DFT results

[rev-vdW-DF2] the reaction IrF6* → IrF5* + F* on Si-terminated IrSi(011) (axes b < a < c) precovered with 7.6 I per nm², 1.57 nm² cell (remark: the layer rearranges into a higher form than its reference, and a lower one may exist): transition-state Ir–F bond length for the bond being broken = 2.64 Å, magnitude of the imaginary frequency at the transition state in the rigid-slab approximation = 44 cm-1, net adsorbate charge at the transition state from Bader analysis = -2.20 e, ΔZPE‡ (forward) = -0.01 eV
[rev-vdW-DF2] dissociation of adsorbed IrF6 into adsorbed IrF5 and F on B-precovered Ir(211) (3.7 B atoms per nm²), 1.09 nm² cell (remark: further bonds break past the saddle): transition-state Ir–F bond length for the bond being broken = 2.50 Å, magnitude of the imaginary frequency at the transition state in the rigid-slab approximation = 90 cm-1, net adsorbate charge at the transition state from Bader analysis = -1.93 e, ΔZPE‡ (forward) = -0.03 eV